First-principles data

- gamma-iron orthosilicate, in the Co2SiO4 lattice: PBE total magnetic moment per atom 1.1 μB/atom
- Li2VO3 in Cc: PBEsol total magnetic moment per atom 0.2 μB/atom
- K2CrF4 in Fmmm, orthorhombic: LDA (remark: not the ground state) total magnetic moment per atom 0.0 μB/atom
- MnRhSb6 in C2/m: PBE total magnetic moment per atom 0.3 μB/atom